Calculated properties

Compound, Symmetry, System, Functional, Remark, Substitutional energy [eV]
hexagonal molybdenum mononitride, "P6₃/mmc, hexagonal", "Pt-on-Mo substitution (Pt_Mo) (site 2 of 2), substitution level 1/16", N12, doubtful: it includes the strain energy of another functional's geometry, 4.65
Pd2In3, P-3m1, "Pt substituting for Pd, 1 in 12", DFT (r2SCAN), -, -0.11
tetragonal magnesium boronitride, "P4/mmm, tetragonal", "Sc-on-Mg substitution (Sc_Mg) (4-fold site), substitution level 1/24", OFR2, -, -1.65
tetragonal Ru₅NiAl₆, "P4/mmm, tetragonal", "Mn-on-Ru substitution (Mn_Ru) (site 3 of 3), substitution level 1/20", DFT (r2SCAN), -, 0.43